First-principles data

- an isolated pair of neutral B and Na atoms, lowest electronic state found, relative to the separate atoms: scalar-relativistic LDA (remark: not checked against measurements) interatomic potential energy U(r) at r = 0.25 Å 881.2 eV, interatomic potential energy U(r) at r = 0.3 Å 623.5 eV, interatomic potential energy U(r) at r = 0.35 Å 451.2 eV, interatomic potential energy U(r) at r = 0.4 Å 328.5 eV, interatomic potential energy U(r) at r = 0.45 Å 240.5 eV, interatomic potential energy U(r) at r = 0.5 Å 177.4 eV
- free pair of neutral nitrogen and argon atoms, lowest state found, referenced to the free atoms: scalar-relativistic LDA (remark: not checked against measurements) interatomic potential energy U(r) at r = 2.4 Å 0.131 eV, interatomic potential energy U(r) at r = 2.6 Å 0.008 eV, interatomic potential energy U(r) at r = 2.8 Å -0.037 eV, interatomic potential energy U(r) at r = 3 Å -0.046 eV
- an isolated pair of neutral Si and Rh atoms, lowest electronic state found, relative to the separate atoms: scalar-relativistic ωB97M-V (remark: not checked against measurements) interatomic potential energy U(r) at r = 0.5 Å 1178.1 eV, interatomic potential energy U(r) at r = 0.6 Å 672.1 eV, interatomic potential energy U(r) at r = 0.7 Å 407.1 eV, interatomic potential energy U(r) at r = 0.8 Å 254.1 eV, interatomic potential energy U(r) at r = 0.9 Å 158.5 eV, interatomic potential energy U(r) at r = 1 Å 96.45 eV
- an isolated pair of neutral H and Rb atoms, lowest electronic state found, relative to the separate atoms: scalar-relativistic MP2 (remark: not checked against measurements) interatomic potential energy U(r) at r = 0.25 Å 484.6 eV, interatomic potential energy U(r) at r = 0.3 Å 328.8 eV, interatomic potential energy U(r) at r = 0.35 Å 236.1 eV, interatomic potential energy U(r) at r = 0.4 Å 175.9 eV, interatomic potential energy U(r) at r = 0.45 Å 134.0 eV, interatomic potential energy U(r) at r = 0.5 Å 103.3 eV
- free pair of neutral iron and xenon atoms, lowest state found, referenced to the free atoms: scalar-relativistic PBE0 (remark: not checked against measurements) interatomic potential energy U(r) at r = 2.2 Å 1.680 eV, interatomic potential energy U(r) at r = 2.4 Å 0.930 eV, interatomic potential energy U(r) at r = 2.6 Å 0.582 eV, interatomic potential energy U(r) at r = 2.8 Å 0.390 eV, interatomic potential energy U(r) at r = 3 Å 0.261 eV, interatomic potential energy U(r) at r = 3.25 Å 0.147 eV
- an isolated pair of neutral C and Mo atoms, lowest electronic state found, relative to the separate atoms: scalar-relativistic LDA (remark: not checked against measurements) interatomic potential energy U(r) at r = 0.125 Å 11563.5 eV, interatomic potential energy U(r) at r = 0.15 Å 8351.9 eV, interatomic potential energy U(r) at r = 0.2 Å 4897.2 eV, interatomic potential energy U(r) at r = 0.25 Å 3153.3 eV, interatomic potential energy U(r) at r = 0.3 Å 2087.6 eV, interatomic potential energy U(r) at r = 0.35 Å 1420.8 eV
- an isolated pair of neutral Ne and V atoms, lowest electronic state found, relative to the separate atoms: scalar-relativistic r2SCAN (remark: not checked against measurements; r2SCAN's free V atom has a configuration that isn't the lowest in CCSD(T)) interatomic potential energy U(r) at r = 0.7 Å 164.6 eV, interatomic potential energy U(r) at r = 0.8 Å 104.7 eV, interatomic potential energy U(r) at r = 0.9 Å 69.60 eV, interatomic potential energy U(r) at r = 1 Å 46.66 eV, interatomic potential energy U(r) at r = 1.1 Å 30.49 eV, interatomic potential energy U(r) at r = 1.2 Å 19.54 eV
- free pair of neutral boron and neon atoms, lowest state found, referenced to the free atoms: scalar-relativistic ωB97M-V (remark: not checked against measurements) interatomic potential energy U(r) at r = 2 Å 0.432 eV, interatomic potential energy U(r) at r = 2.2 Å 0.218 eV, interatomic potential energy U(r) at r = 2.4 Å 0.101 eV, interatomic potential energy U(r) at r = 2.6 Å 0.041 eV
- free pair of neutral boron and copper atoms, lowest state found, referenced to the free atoms: scalar-relativistic PBE0 (remark: not checked against measurements) interatomic potential energy U(r) at r = 0.35 Å 816.5 eV, interatomic potential energy U(r) at r = 0.4 Å 586.6 eV, interatomic potential energy U(r) at r = 0.45 Å 429.0 eV, interatomic potential energy U(r) at r = 0.5 Å 315.0 eV, interatomic potential energy U(r) at r = 0.6 Å 169.7 eV, interatomic potential energy U(r) at r = 0.7 Å 92.85 eV
- an isolated pair of neutral Mn and Y atoms, lowest electronic state found, relative to the separate atoms: scalar-relativistic MP2 (remark: not checked against measurements; far from CCSD(T), as second order isn't enough) interatomic potential energy U(r) at r = 1.2 Å 32.48 eV, interatomic potential energy U(r) at r = 1.3 Å 16.27 eV, interatomic potential energy U(r) at r = 1.4 Å 6.097 eV, interatomic potential energy U(r) at r = 1.5 Å 0.672 eV
- free pair of neutral nickel and lanthanum atoms, lowest state found, referenced to the free atoms: scalar-relativistic ωB97M-V (remark: not checked against measurements) interatomic potential energy U(r) at r = 0.3 Å 9457.7 eV, interatomic potential energy U(r) at r = 0.35 Å 6348.5 eV, interatomic potential energy U(r) at r = 0.4 Å 4438.3 eV, interatomic potential energy U(r) at r = 0.45 Å 3113.7 eV, interatomic potential energy U(r) at r = 0.5 Å 2218.6 eV, interatomic potential energy U(r) at r = 0.6 Å 1212.8 eV
- free pair of neutral potassium and hafnium atoms, lowest state found, referenced to the free atoms: scalar-relativistic Hartree-Fock (remark: not checked against measurements) interatomic potential energy U(r) at r = 0.3 Å 7898.3 eV, interatomic potential energy U(r) at r = 0.35 Å 5265.0 eV, interatomic potential energy U(r) at r = 0.4 Å 3627.9 eV, interatomic potential energy U(r) at r = 0.45 Å 2539.1 eV, interatomic potential energy U(r) at r = 0.5 Å 1813.1 eV, interatomic potential energy U(r) at r = 0.6 Å 995.1 eV
- free pair of neutral ruthenium and barium atoms, lowest state found, referenced to the free atoms: scalar-relativistic LDA (remark: not checked against measurements) interatomic potential energy U(r) at r = 1.4 Å 34.50 eV, interatomic potential energy U(r) at r = 1.5 Å 18.99 eV, interatomic potential energy U(r) at r = 1.6 Å 9.166 eV, interatomic potential energy U(r) at r = 1.8 Å -0.678 eV, interatomic potential energy U(r) at r = 2 Å -3.804 eV, interatomic potential energy U(r) at r = 2.2 Å -4.213 eV
- free pair of neutral yttrium and barium atoms, lowest state found, referenced to the free atoms: scalar-relativistic Hartree-Fock (remark: not checked against measurements) interatomic potential energy U(r) at r = 0.8 Å 644.9 eV, interatomic potential energy U(r) at r = 0.9 Å 420.9 eV, interatomic potential energy U(r) at r = 1 Å 285.8 eV, interatomic potential energy U(r) at r = 1.1 Å 198.5 eV, interatomic potential energy U(r) at r = 1.2 Å 139.8 eV, interatomic potential energy U(r) at r = 1.3 Å 98.27 eV
- free pair of neutral scandium and arsenic atoms, lowest state found, referenced to the free atoms: scalar-relativistic MP2 (remark: not checked against measurements; less sure, as one determinant describes the pair poorly) interatomic potential energy U(r) at r = 1.3 Å 30.47 eV
- free pair of neutral iodine and cesium atoms, lowest state found, referenced to the free atoms: scalar-relativistic ωB97M-V (remark: not checked against measurements) interatomic potential energy U(r) at r = 1.4 Å 86.50 eV, interatomic potential energy U(r) at r = 1.5 Å 62.69 eV, interatomic potential energy U(r) at r = 1.6 Å 45.50 eV, interatomic potential energy U(r) at r = 1.8 Å 24.15 eV, interatomic potential energy U(r) at r = 2 Å 11.81 eV, interatomic potential energy U(r) at r = 2.2 Å 4.655 eV
- free pair of neutral selenium and lead atoms, lowest state found, referenced to the free atoms: scalar-relativistic LDA (remark: not checked against measurements; lacks spin-orbit coupling, which matters here) interatomic potential energy U(r) at r = 1.1 Å 148.4 eV, interatomic potential energy U(r) at r = 1.2 Å 94.43 eV, interatomic potential energy U(r) at r = 1.3 Å 60.25 eV, interatomic potential energy U(r) at r = 1.4 Å 37.99 eV, interatomic potential energy U(r) at r = 1.5 Å 23.17 eV, interatomic potential energy U(r) at r = 1.6 Å 13.18 eV
- free pair of neutral bromine and tin atoms, lowest state found, referenced to the free atoms: scalar-relativistic PBE0 (remark: not checked against measurements) interatomic potential energy U(r) at r = 0.3 Å 10409.7 eV, interatomic potential energy U(r) at r = 0.35 Å 7070.8 eV, interatomic potential energy U(r) at r = 0.4 Å 4994.3 eV, interatomic potential energy U(r) at r = 0.45 Å 3515.0 eV, interatomic potential energy U(r) at r = 0.5 Å 2543.1 eV, interatomic potential energy U(r) at r = 0.6 Å 1442.0 eV
- free pair of neutral carbon and hafnium atoms, lowest state found, referenced to the free atoms: scalar-relativistic LDA (remark: not checked against measurements) interatomic potential energy U(r) at r = 0.5 Å 652.3 eV, interatomic potential energy U(r) at r = 0.6 Å 361.4 eV, interatomic potential energy U(r) at r = 0.7 Å 205.8 eV
- free pair of neutral rubidium and platinum atoms, lowest state found, referenced to the free atoms: scalar-relativistic LDA (remark: not checked against measurements) interatomic potential energy U(r) at r = 0.8 Å 619.5 eV, interatomic potential energy U(r) at r = 0.9 Å 377.0 eV, interatomic potential energy U(r) at r = 1 Å 231.2 eV
- free pair of neutral lithium and ruthenium atoms, lowest state found, referenced to the free atoms: scalar-relativistic MP2 (remark: not checked against measurements) interatomic potential energy U(r) at r = 1.4 Å 3.436 eV, interatomic potential energy U(r) at r = 1.5 Å 1.992 eV, interatomic potential energy U(r) at r = 1.6 Å 1.064 eV, interatomic potential energy U(r) at r = 1.8 Å -0.124 eV, interatomic potential energy U(r) at r = 2 Å -0.905 eV
- an isolated pair of neutral Y and Pt atoms, lowest electronic state found, relative to the separate atoms: scalar-relativistic MP2 (remark: not checked against measurements; lacks spin-orbit coupling, which matters here) interatomic potential energy U(r) at r = 1.8 Å -1.633 eV, interatomic potential energy U(r) at r = 2 Å -5.217 eV
- free pair of neutral xenon and hafnium atoms, lowest state found, referenced to the free atoms: scalar-relativistic r2SCAN (remark: not checked against measurements; lacks spin-orbit coupling, which matters here) interatomic potential energy U(r) at r = 3.25 Å 0.116 eV, interatomic potential energy U(r) at r = 3.5 Å 0.061 eV
- free pair of neutral chromium and tin atoms, lowest state found, referenced to the free atoms: scalar-relativistic LDA (remark: not checked against measurements) interatomic potential energy U(r) at r = 2.2 Å -1.404 eV, interatomic potential energy U(r) at r = 2.4 Å -2.008 eV
- free pair of neutral helium and iridium atoms, lowest state found, referenced to the free atoms: scalar-relativistic Hartree-Fock (remark: not checked against measurements; lacks spin-orbit coupling, which matters here) interatomic potential energy U(r) at r = 1.2 Å 7.216 eV, interatomic potential energy U(r) at r = 1.3 Å 4.800 eV, interatomic potential energy U(r) at r = 1.4 Å 3.412 eV, interatomic potential energy U(r) at r = 1.5 Å 2.475 eV, interatomic potential energy U(r) at r = 1.6 Å 1.792 eV, interatomic potential energy U(r) at r = 1.8 Å 1.080 eV
- free pair of neutral rhodium and mercury atoms, lowest state found, referenced to the free atoms: scalar-relativistic r2SCAN (remark: not checked against measurements) interatomic potential energy U(r) at r = 2.6 Å -0.528 eV
- free pair of neutral iodine and bismuth atoms, lowest state found, referenced to the free atoms: scalar-relativistic ωB97M-V (remark: not checked against measurements) interatomic potential energy U(r) at r = 0.9 Å 617.7 eV, interatomic potential energy U(r) at r = 1 Å 394.5 eV, interatomic potential energy U(r) at r = 1.1 Å 255.7 eV
- free pair of neutral germanium and palladium atoms, lowest state found, referenced to the free atoms: scalar-relativistic ωB97M-V (remark: not checked against measurements) interatomic potential energy U(r) at r = 1.3 Å 37.95 eV, interatomic potential energy U(r) at r = 1.4 Å 22.60 eV, interatomic potential energy U(r) at r = 1.5 Å 12.87 eV, interatomic potential energy U(r) at r = 1.6 Å 6.731 eV, interatomic potential energy U(r) at r = 1.8 Å 0.518 eV, interatomic potential energy U(r) at r = 2 Å -1.655 eV
- free pair of neutral osmium and gold atoms, lowest state found, referenced to the free atoms: scalar-relativistic ωB97M-V (remark: not checked against measurements) interatomic potential energy U(r) at r = 0.45 Å 7872.0 eV, interatomic potential energy U(r) at r = 0.5 Å 5483.6 eV, interatomic potential energy U(r) at r = 0.6 Å 2809.9 eV, interatomic potential energy U(r) at r = 0.7 Å 1555.5 eV, interatomic potential energy U(r) at r = 0.8 Å 897.7 eV, interatomic potential energy U(r) at r = 0.9 Å 533.2 eV
- free pair of neutral zinc and tellurium atoms, lowest state found, referenced to the free atoms: scalar-relativistic ωB97M-V (remark: not checked against measurements) interatomic potential energy U(r) at r = 1.3 Å 41.85 eV, interatomic potential energy U(r) at r = 1.4 Å 26.85 eV, interatomic potential energy U(r) at r = 1.5 Å 17.09 eV, interatomic potential energy U(r) at r = 1.6 Å 10.63 eV, interatomic potential energy U(r) at r = 1.8 Å 3.517 eV, interatomic potential energy U(r) at r = 2 Å 0.523 eV
- free pair of neutral oxygen and xenon atoms, lowest state found, referenced to the free atoms: scalar-relativistic CCSD(T) (remark: not checked against measurements) interatomic potential energy U(r) at r = 0.5 Å 868.0 eV, interatomic potential energy U(r) at r = 0.6 Å 496.6 eV, interatomic potential energy U(r) at r = 0.7 Å 303.5 eV, interatomic potential energy U(r) at r = 0.8 Å 191.9 eV, interatomic potential energy U(r) at r = 0.9 Å 120.4 eV, interatomic potential energy U(r) at r = 1 Å 73.45 eV
- an isolated pair of neutral Be and Ca atoms, lowest electronic state found, relative to the separate atoms: scalar-relativistic CCSD(T) (remark: not checked against measurements) interatomic potential energy U(r) at r = 0.7 Å 102.4 eV, interatomic potential energy U(r) at r = 0.8 Å 67.22 eV, interatomic potential energy U(r) at r = 0.9 Å 43.99 eV, interatomic potential energy U(r) at r = 1 Å 29.22 eV, interatomic potential energy U(r) at r = 1.1 Å 20.03 eV, interatomic potential energy U(r) at r = 2 Å 2.659 eV